First-principles data

α-cristobalite SiO2(101) surface with 4.9 single silanol groups per nm², surface O atom (bonded to Si, and to Sb of the adsorbate; 0.4 Å below the adsorbate-free surface's top heavy atom) beside the adsorbed product of the step O-H* + Sb(NMe2)3 → O-Sb(NMe2)2* + HNMe2, surface coverage 0.61 nm⁻² by r²SCAN ΔSCF on r²SCAN+rVV10 geometries (remark: its lab check passed, but had no case like this; the product may have lower forms) -> initial-state O 1s chemical shift referenced to the substrate signal -0.34 eV